{"formula": "C₁₉H₁₈FNO", "sg": "P2₁", "xc": "r²SCAN+rVV10", "E above hull [meV/atom]": 186, "cohesion energy [eV per atom]": 5.06, "density [g/cm3]": 1.35}
{"formula": "Hf₄AuInN₂", "sg": "P-6m2", "xc": "r2SCAN", "bare plasma frequency ωpl [eV]": 3.68, "Fermi velocity vF (rms) [×10⁵ m/s]": 5.33, "ρ0 × λ [×10⁻¹⁶ Ω m²]": 20.3, "min. plasma freq. [eV]": 2.43, "plasma frequency along the direction where it is highest [eV]": 4.16, "ρλ along the most favorable axis [×10⁻¹⁶ Ω m²]": 16.0}
{"formula": "TcPoF₆", "sg": "C2/m", "xc": "HSE06", "calculated smallest direct band-gap energy Eg,dir [eV]": 2.00}
{"formula": "MoTe₄Br", "sg": "P-1", "xc": "r²SCAN+rVV10", "shear modulus of elasticity [GPa]": 11.3, "Young modulus [GPa]": 29.3, "Poisson's ratio": 0.30, "density [g/cm3]": 6.22, "bulk modulus B [GPa]": 21.1, "universal anisotropy index A^U": 4.6}
{"formula": "Ba3Sr2Ca4", "sg": "C2/m", "xc": "r2SCAN", "bare plasma frequency ωpl [eV]": 1.46, "Fermi velocity vF (rms) [×10⁵ m/s]": 2.26, "ρ0 × λ [×10⁻¹⁶ Ω m²]": 58.4, "min. plasma freq. [eV]": 1.39, "plasma frequency along the direction where it is highest [eV]": 1.53, "ρλ along the most favorable axis [×10⁻¹⁶ Ω m²]": 52.3}
{"formula": "SrMgSn₃", "sg": "I-4m2", "xc": "r2SCAN", "Sr 4d projected DOS at the Fermi level (states/eV per Sr atom)": 0.35, "Sn 5s projected DOS at the Fermi level (states/eV per Sn atom)": 0.12, "Sn 5p projected DOS at the Fermi level (states/eV per Sn atom)": 0.38}
{"formula": "Ti₃Mn₂Ag", "sg": "P4/mmm", "xc": "r2SCAN", "imaginary part of the interband dielectric function at 3 eV": 23, "imaginary part of the interband dielectric function at 5 eV": 8.4}
{"formula": "CuGaSeS", "sg": "I2₁2₁2₁", "xc": "r2SCAN", "splitting of the top two valence bands [eV]": 0.03}
{"formula": "InSiTe₃", "sg": "P-31m", "xc": "r²SCAN+rVV10 shifted to the HSE06 gap", "n(E ⊥ c) at 589 nm": 4.22, "refractive index n in the crystallographic c direction at λ = 589 nm": 3.11}
{"formula": "Mg₈Au₂Al", "sg": "Imm2", "xc": "r2SCAN", "unscreened intraband plasma energy [eV]": 5.59, "minimum unscreened ħω_p over polarizations [eV]": 5.35, "lowest bulk plasmon energy [eV]": 11.26, "−ε′/ε″ (633 nm)": 0.46, "solar absorptance at zero transmittance [%]": 27, "luminous transmittance of a 10 nm thick film [%]": 14}
{"formula": "YNi2Tl", "sg": "Pmma", "xc": "r2SCAN", "hyperbolic spectral bandwidth Δ(ħω) [eV]": 0.00, "⟨ε2^inter⟩ (800–2500 nm)": 42}
{"formula": "PdP₄", "sg": "P2₁/c", "xc": "r2SCAN", "imaginary part of the interband dielectric function at 0.5 eV": 31, "imaginary part of the interband dielectric function at 0.75 eV": 23, "imaginary part of the interband dielectric function at 1 eV": 19, "imaginary part of the interband dielectric function at 1.25 eV": 14, "imaginary part of the interband dielectric function at 1.5 eV": 9.9, "imaginary part of the interband dielectric function at 2 eV": 7.5}
{"formula": "ScMgCu₂Ga₂", "sg": "P-3m1", "xc": "r2SCAN", "EFG tensor eigenvalue Vzz for Sc [×10²¹ V/m²]": -0.23, "asymmetry parameter η of the Sc EFG tensor": 0.00, "absolute value of the nuclear quadrupole coupling constant of scandium [MHz]": 1.22, "Sc NQR frequency ν_NQR (highest line) [MHz]": 0.262, "EFG tensor eigenvalue Vzz for Mg [×10²¹ V/m²]": -0.95, "asymmetry parameter η of the Mg EFG tensor": 0.00}
{"formula": "GeAs₂Se₄", "sg": "R-3m", "xc": "r²SCAN+rVV10 shifted to the HSE06 gap", "calculated absorption threshold measured from the band-gap energy [eV]": 0.09, "absorption threshold for vertical transitions at α = 10 μm⁻¹ [eV]": 1.12, "direct absorption coefficient at 589 nm [per μm]": 84, "photovoltaic efficiency limit of a 0.5 μm film from direct optical transitions [%]": 26.0}
{"formula": "MnAl₂I₂Cl₆", "sg": "C2/m", "xc": "HSE06", "calculated smallest direct band-gap energy Eg,dir [eV]": 4.73, "calculated SOC-corrected band gap [eV]": 4.57}
{"formula": "C₁₉H₁₃N", "sg": "C2/c", "xc": "r2SCAN", "r2SCAN band gap without spin-orbit coupling [eV]": 2.02}